DFT results

BrFSn (space group Pnma) by r2SCAN meta-GGA => atomic volume 25.6 Å^3/atom
ZrTi2 (space group C2/m), temperature: 300 by PET-MAD, anharmonic (SCPH), static frequency at 300 K, on a structure that the potential relaxed and DFT didn't => static ω(Γ) of the lowest optical branch at T = 300 K (SCPH, MLIP) 65 cm^-1
Th2SCl2 (space group R-3m), (0001) surface by r2SCAN+rVV10 => WF 3.36 eV
Mg2TaN3 (space group Cmc21) by DFT (PBEsol) => density 5.73 g/cc, signed distance to the hull of all other phases (positive above) 91 meV per atom
AsCuO₄Zn (space group Pnma) by r2SCAN+U => ΔHf -1.33 eV atom⁻¹
SiP4Se2 (space group P-1), (001) surface by r2SCAN+rVV10 => γ_surf 0.13 J/m2
Li2PtO3 (space group Fddd), temperature: 300 by r2SCAN meta-GGA => phonon thermal conductivity along the c axis at 300 K from r2SCAN Boltzmann transport calculations 4.17 W/(m K)
BaLa₂Se₄ (space group I4̄2d), (3 2 1) surface by r2SCAN meta-GGA => γ_surf 0.58 J/m2